Relaxed structures from a DFT study of these cases:
- Mn in place of one Ru atom in the top plane of the stepped Ru(10-15) surface
- Mn in place of one Ru atom 0.8 Å below the stepped Ru(10-15) surface
- Mn in place of one Ru atom 2.3 Å below the stepped Ru(10-15) surface
- Mn in place of one Ru atom 3.9 Å below the stepped Ru(10-15) surface

They can include metastable forms, forms that only their symmetry keeps from distorting, and reference structures, such as a clean host or a free molecule. Many lattices were held, and may come from another functional. Learned potentials proposed many of the starting structures, and made any amorphous part.

A slab (1 Mn and 77 Ru atoms, net moment 3 μB), relaxed in rev-vdW-DF2 with the first 21 atoms held:
78
Lattice="12.5576 0 0 -0.8766 8.0795 0 0 0 23.3" pbc="T T F"
Ru 1.042 0.113 5.5
Ru 0.75 2.806 5.5
Ru 0.458 5.499 5.5
Ru 6.737 2.093 5.634
Ru 6.444 4.787 5.634
Ru 6.152 7.48 5.634
Ru 11.262 1.222 6.303
Ru 10.97 3.915 6.303
Ru 10.678 6.608 6.303
Ru 4.691 0.509 6.437
Ru 4.399 3.202 6.437
Ru 4.107 5.895 6.437
Ru 8.925 2.331 7.106
Ru 8.632 5.024 7.106
Ru 8.34 7.717 7.106
Ru 2.354 1.618 7.24
Ru 2.061 4.311 7.24
Ru 1.769 7.004 7.24
Ru 6.879 0.746 7.909
Ru 6.587 3.439 7.909
Ru 6.295 6.133 7.909
Ru 0.292 0.031 7.947
Ru 0.001 2.724 7.947
Ru -0.291 5.416 7.947
Ru 4.54 1.854 8.665
Ru 4.242 4.547 8.663
Ru 3.955 7.241 8.666
Ru 10.531 1.144 8.794
Ru 10.239 3.837 8.793
Ru 9.947 6.53 8.793
Ru 2.494 0.27 9.492
Ru 2.207 2.965 9.495
Ru 1.914 5.655 9.496
Ru 8.195 2.254 9.614
Ru 7.902 4.945 9.618
Ru 7.612 7.637 9.614
Ru 0.143 1.377 10.253
Ru -0.141 4.071 10.254
Ru -0.438 6.763 10.251
Ru 6.147 0.666 10.435
Ru 5.852 3.359 10.427
Ru 5.56 6.051 10.427
Ru 10.373 2.487 11.094
Ru 10.084 5.182 11.09
Ru 9.79 7.877 11.093
Ru 3.799 1.767 11.224
Ru 3.511 4.466 11.246
Ru 3.212 7.166 11.224
Ru 8.343 0.905 11.899
Ru 8.051 3.6 11.905
Ru 7.759 6.289 11.903
Ru 1.757 0.189 12.022
Ru 1.456 2.883 12.015
Ru 1.164 5.574 12.015
Ru 6.011 2.025 12.695
Ru 5.697 4.704 12.7
Ru 5.428 7.388 12.694
Ru 11.984 1.303 12.815
Ru 11.697 3.998 12.814
Ru 11.401 6.69 12.815
Ru 3.924 0.425 13.537
Ru 3.629 3.117 13.518
Ru 3.338 5.807 13.517
Ru 9.337 5.101 13.644
Ru 9.616 2.411 13.659
Ru 9.034 7.785 13.658
Ru 1.563 1.529 14.236
Ru 1.285 4.224 14.23
Ru 0.977 6.919 14.236
Ru 7.572 0.821 14.362
Ru 7.316 3.503 14.36
Ru 7.021 6.226 14.359
Ru 11.874 2.657 14.961
Ru 11.584 5.343 14.964
Ru 11.288 8.041 14.961
Ru 5.332 1.913 15.106
Ru 4.74 7.346 15.103
Mn 4.987 4.626 15.166

A slab (1 Mn and 77 Ru atoms, net moment 2.1 μB), relaxed in rev-vdW-DF2 with the first 21 atoms held:
78
Lattice="12.5576 0 0 -0.8766 8.0795 0 0 0 23.3" pbc="T T F"
Ru 1.042 0.113 5.5
Ru 0.75 2.806 5.5
Ru 0.458 5.499 5.5
Ru 6.737 2.093 5.634
Ru 6.444 4.787 5.634
Ru 6.152 7.48 5.634
Ru 11.262 1.222 6.303
Ru 10.97 3.915 6.303
Ru 10.678 6.608 6.303
Ru 4.691 0.509 6.437
Ru 4.399 3.202 6.437
Ru 4.107 5.895 6.437
Ru 8.925 2.331 7.106
Ru 8.632 5.024 7.106
Ru 8.34 7.717 7.106
Ru 2.354 1.618 7.24
Ru 2.061 4.311 7.24
Ru 1.769 7.004 7.24
Ru 6.879 0.746 7.909
Ru 6.587 3.439 7.909
Ru 6.295 6.133 7.909
Ru 0.292 0.03 7.951
Ru 0.001 2.724 7.951
Ru -0.291 5.416 7.951
Ru 4.534 1.854 8.659
Ru 4.243 4.548 8.659
Ru 3.952 7.24 8.66
Ru 10.53 1.144 8.793
Ru 10.238 3.837 8.793
Ru 9.945 6.529 8.796
Ru 2.495 0.271 9.492
Ru 2.202 2.962 9.493
Ru 1.915 5.657 9.498
Ru 8.193 2.252 9.617
Ru 7.898 4.944 9.607
Ru 7.605 7.639 9.606
Ru 0.145 1.376 10.259
Ru -0.148 4.07 10.26
Ru -0.437 6.763 10.256
Ru 6.143 0.667 10.42
Ru 5.851 3.357 10.419
Ru 5.56 6.051 10.431
Ru 10.372 2.489 11.091
Ru 10.079 5.183 11.093
Ru 9.787 7.873 11.093
Ru 3.798 1.773 11.236
Ru 3.503 4.466 11.227
Ru 3.211 7.159 11.227
Ru 8.34 0.9 11.902
Ru 8.047 3.602 11.901
Ru 7.74 6.29 11.899
Ru 1.756 0.188 12.017
Ru 1.463 2.882 12.018
Ru 1.171 5.575 12.016
Ru 6.005 2.013 12.697
Ru 5.722 4.713 12.681
Ru 5.432 7.393 12.682
Ru 11.977 1.298 12.825
Ru 11.685 3.998 12.825
Ru 11.401 6.689 12.821
Ru 3.931 0.423 13.542
Ru 3.637 3.118 13.542
Ru 3.356 5.811 13.527
Ru 9.631 2.408 13.65
Ru 9.339 5.103 13.631
Ru 9.049 7.793 13.632
Ru 1.57 1.531 14.228
Ru 1.276 4.226 14.229
Ru 0.991 6.913 14.23
Ru 7.564 0.837 14.356
Ru 7.276 3.495 14.356
Mn 6.998 6.208 14.39
Ru 11.883 2.655 14.97
Ru 11.592 5.352 14.971
Ru 11.305 8.039 14.971
Ru 5.325 1.937 15.116
Ru 5.057 4.648 15.1
Ru 4.77 7.313 15.102

A slab (1 Mn and 77 Ru atoms, net moment 0.9 μB), relaxed in rev-vdW-DF2 with the first 21 atoms held:
78
Lattice="12.5576 0 0 -0.8766 8.0795 0 0 0 23.3" pbc="T T F"
Ru 1.042 0.113 5.5
Ru 0.75 2.806 5.5
Ru 0.458 5.499 5.5
Ru 6.737 2.093 5.634
Ru 6.444 4.787 5.634
Ru 6.152 7.48 5.634
Ru 11.262 1.222 6.303
Ru 10.97 3.915 6.303
Ru 10.678 6.608 6.303
Ru 4.691 0.509 6.437
Ru 4.399 3.202 6.437
Ru 4.107 5.895 6.437
Ru 8.925 2.331 7.106
Ru 8.632 5.024 7.106
Ru 8.34 7.717 7.106
Ru 2.354 1.618 7.24
Ru 2.061 4.311 7.24
Ru 1.769 7.004 7.24
Ru 6.879 0.746 7.909
Ru 6.587 3.439 7.909
Ru 6.295 6.133 7.909
Ru -0.291 5.416 7.949
Ru 0.29 0.031 7.95
Ru -0.002 2.721 7.95
Ru 4.536 1.854 8.66
Ru 4.243 4.547 8.66
Ru 3.951 7.241 8.66
Ru 10.532 1.144 8.8
Ru 10.237 3.833 8.793
Ru 9.944 6.532 8.792
Ru 2.496 0.272 9.492
Ru 2.205 2.963 9.493
Ru 1.913 5.657 9.492
Ru 8.197 2.252 9.612
Ru 7.902 4.945 9.614
Ru 7.613 7.639 9.611
Ru -0.146 4.069 10.25
Ru -0.438 6.763 10.25
Ru 0.136 1.375 10.267
Ru 6.143 0.666 10.426
Ru 5.852 3.359 10.426
Ru 5.557 6.052 10.426
Ru 10.388 2.475 11.103
Ru 10.079 5.182 11.091
Ru 9.801 7.891 11.102
Ru 3.797 1.773 11.231
Ru 3.504 4.466 11.23
Ru 3.21 7.161 11.231
Ru 8.341 0.905 11.892
Ru 8.054 3.599 11.898
Ru 7.76 6.291 11.898
Ru 1.737 0.19 12.013
Ru 1.446 2.876 12.013
Ru 1.167 5.575 12.011
Ru 6.009 2.014 12.691
Ru 5.72 4.707 12.693
Ru 5.422 7.401 12.693
Mn 12.003 1.305 12.817
Ru 11.698 3.988 12.805
Ru 11.404 6.698 12.804
Ru 3.922 0.426 13.533
Ru 3.631 3.117 13.533
Ru 3.341 5.811 13.534
Ru 9.648 2.396 13.638
Ru 9.34 5.102 13.648
Ru 9.063 7.811 13.636
Ru 1.536 1.529 14.196
Ru 1.274 4.227 14.221
Ru 0.983 6.913 14.222
Ru 7.564 0.82 14.356
Ru 7.28 3.513 14.356
Ru 6.987 6.211 14.356
Ru 11.855 2.61 14.908
Ru 11.572 5.346 14.949
Ru 11.265 8.078 14.907
Ru 5.331 1.94 15.108
Ru 5.041 4.633 15.108
Ru 4.744 7.327 15.109

A slab (1 Mn and 77 Ru atoms, net moment 0.8 μB), relaxed in rev-vdW-DF2 with the first 21 atoms held:
78
Lattice="12.5576 0 0 -0.8766 8.0795 0 0 0 23.3" pbc="T T F"
Ru 1.042 0.113 5.5
Ru 0.75 2.806 5.5
Ru 0.458 5.499 5.5
Ru 6.737 2.093 5.634
Ru 6.444 4.787 5.634
Ru 6.152 7.48 5.634
Ru 11.262 1.222 6.303
Ru 10.97 3.915 6.303
Ru 10.678 6.608 6.303
Ru 4.691 0.509 6.437
Ru 4.399 3.202 6.437
Ru 4.107 5.895 6.437
Ru 8.925 2.331 7.106
Ru 8.632 5.024 7.106
Ru 8.34 7.717 7.106
Ru 2.354 1.618 7.24
Ru 2.061 4.311 7.24
Ru 1.769 7.004 7.24
Ru 6.879 0.746 7.909
Ru 6.587 3.439 7.909
Ru 6.295 6.133 7.909
Ru 0.294 0.03 7.949
Ru 0.002 2.726 7.948
Ru -0.29 5.415 7.948
Ru 4.536 1.855 8.657
Ru 4.234 4.546 8.675
Ru 3.952 7.24 8.658
Ru 10.528 1.143 8.793
Ru 10.238 3.837 8.793
Ru 9.946 6.529 8.793
Ru 2.495 0.271 9.492
Ru 2.216 2.981 9.5
Ru 1.927 5.642 9.5
Ru 8.19 2.253 9.614
Ru 7.902 4.945 9.612
Ru 7.607 7.637 9.614
Ru 0.149 1.377 10.253
Ru -0.141 4.07 10.254
Ru -0.434 6.763 10.253
Ru 6.146 0.666 10.423
Ru 5.838 3.365 10.427
Ru 5.546 6.043 10.426
Ru 10.371 2.489 11.089
Ru 10.081 5.182 11.089
Ru 9.79 7.874 11.089
Ru 3.801 1.783 11.221
Mn 3.508 4.468 11.217
Ru 3.218 7.152 11.222
Ru 8.343 0.904 11.902
Ru 8.047 3.6 11.897
Ru 7.756 6.29 11.897
Ru 1.755 0.189 12.008
Ru 1.475 2.895 12.006
Ru 1.185 5.566 12.006
Ru 6.009 2.012 12.685
Ru 5.691 4.704 12.682
Ru 5.424 7.4 12.685
Ru 11.987 1.307 12.814
Ru 11.693 3.997 12.816
Ru 11.404 6.687 12.815
Ru 3.924 0.423 13.523
Ru 3.642 3.137 13.495
Ru 3.353 5.794 13.494
Ru 9.633 2.408 13.642
Ru 9.342 5.102 13.639
Ru 9.054 7.794 13.639
Ru 1.578 1.533 14.218
Ru 1.282 4.224 14.222
Ru 0.993 6.914 14.218
Ru 7.556 0.819 14.359
Ru 7.268 3.514 14.351
Ru 6.977 6.203 14.351
Ru 11.889 2.656 14.963
Ru 11.596 5.35 14.964
Ru 11.308 8.044 14.96
Ru 5.317 1.935 15.098
Ru 5.032 4.63 15.099
Ru 4.734 7.322 15.099
